DFT results

Crystal, Symmetry, Theory, Result
P5N5Cl10, No. 1, r2SCAN+D4, lattice energy UL 116.3 kJ/mol
HgIBr, Cmc21, optB86b-vdW, lattice energy UL 96.2 kJ/mol
C6Cl2F4, C2/m, r2SCAN+rVV10, lattice energy UL 82.2 kJ/mol
monoclinic antimony triiodide, -, r2SCAN+D4, lattice energy UL 87.0 kJ/mol
CH3BF2, P21/m, r2SCAN+D4, lattice energy UL 32.0 kJ/mol
SbICl2, No. 62, r2SCAN+rVV10, lattice energy UL 83.3 kJ/mol
PBrF2, No. 62, r2SCAN+D4, lattice energy UL 32.0 kJ/mol
β-antimony tribromide, -, r2SCAN+D4, lattice energy UL 74.0 kJ/mol
GeCH6, No. 146, r2SCAN+D4, lattice energy UL 24.2 kJ/mol
CNSF3, Cmc21, r2SCAN+D4, lattice energy UL 46.8 kJ/mol
bromosilane (SiH3Br), No. 36, r2SCAN+D4, lattice energy UL 34.1 kJ/mol; crystal lattice energy with the vdW correction omitted 17.5 kJ/mol
SiH3I, P21/c, r2SCAN+D3, lattice energy UL 44.7 kJ/mol